DFT (r2SCAN) gives a neutral Al vacancy (next to 6 Al, 3 Co, 3 Ir and 2 Pt) in Ir2Co2PtAl5 (space group C2/m) (30-atom cell) an average nearest-neighbor outward relaxation at the defect site of -0.019 Å and a maximum host-atom displacement of 0.074 Å.
DFT (r2SCAN) predicts that the V_Ca^0 defect in CaSc2SiN4 (space group #63) (48-atom cell) has an average nearest-neighbor outward relaxation at the defect site of 0.074 Å and a maximum host-atom displacement of 0.201 Å.
DFT (r2SCAN) predicts that the V_Pd^0 defect (next to 11 Cu and 1 Pd) in Pd3Cu13 (space group #38) (32-atom cell) has an average nearest-neighbor outward relaxation at the defect site of -0.059 Å and a maximum host-atom displacement of 0.086 Å.
DFT (r2SCAN) gives the V_In^0 defect (site 2 of 2) in Sc5In2GaN8 (space group #8) (32-atom cell) an average nearest-neighbor outward relaxation at the defect site of 0.063 Å and a maximum host-atom displacement of 0.134 Å.
DFT (r2SCAN) predicts that the V_Al^0 defect in Ti2Co3Al (space group #123) (24-atom cell) has an average nearest-neighbor outward relaxation at the defect site of 0.009 Å and a maximum host-atom displacement of 0.076 Å.
DFT (r2SCAN) predicts that the Vac_Nb^0 defect (14-fold site) in Ta4Nb3V (space group #123) (32-atom cell) has an average nearest-neighbor outward relaxation at the defect site of -0.015 Å and a maximum host-atom displacement of 0.053 Å.
DFT (r2SCAN) gives the V_Pt^0 defect (next to 3 Ag and 9 Pt) in Pt4Ag (space group #166) (35-atom cell) an average nearest-neighbor outward relaxation at the defect site of -0.051 Å and a maximum host-atom displacement of 0.088 Å.
DFT (r2SCAN) gives the Ba_Sr^0 defect in Ba3Sr2Sb3 (space group #193) (32-atom cell) an average nearest-neighbor outward relaxation at the defect site of 0.033 Å and a maximum host-atom displacement of 0.061 Å.
DFT (r2SCAN) gives the Nb_Fe^0 defect in Nb5Fe4Si4 (space group #87) (26-atom cell) an average nearest-neighbor outward relaxation at the defect site of 0.114 Å and a maximum host-atom displacement of 0.205 Å.
DFT (r2SCAN) predicts that a neutral Ag-on-Mg antisite (next to 4 Ag, 7 Mg and 3 Rh) in Mg6RhAg2 (space group P-3m1) (36-atom cell) has an average nearest-neighbor outward relaxation at the defect site of -0.009 Å and a maximum host-atom displacement of 0.072 Å.
DFT (r2SCAN) gives the V_Rh^0 defect in RuRh2 (space group #139) (27-atom cell) an average nearest-neighbor outward relaxation at the defect site of -0.007 Å and a maximum host-atom displacement of 0.039 Å.
DFT (r2SCAN) predicts that the Au_Ga^0 defect (8-fold site) in LaAu4Ga3 (space group #123) (32-atom cell) has an average nearest-neighbor outward relaxation at the defect site of 0.104 Å and a maximum host-atom displacement of 0.106 Å.
DFT (r2SCAN) predicts that the V_Y^0 defect in YScInAl (space group #216) (32-atom cell) has an average nearest-neighbor outward relaxation at the defect site of -0.369 Å and a maximum host-atom displacement of 0.501 Å.
DFT (r2SCAN) gives a neutral Pt-on-As antisite in PtSbAs (space group P213) (48-atom cell) an average nearest-neighbor outward relaxation at the defect site of 0.044 Å and a maximum host-atom displacement of 0.142 Å.
DFT (r2SCAN) predicts that a neutral Cu vacancy in Au2Cu3 (space group R-3m) (35-atom cell) has an average nearest-neighbor outward relaxation at the defect site of -0.050 Å and a maximum host-atom displacement of 0.132 Å.
DFT (r2SCAN) gives the V_Pt^0 defect in K2PtTe2 (space group #12) (35-atom cell) an average nearest-neighbor outward relaxation at the defect site of 0.206 Å and a maximum host-atom displacement of 0.269 Å.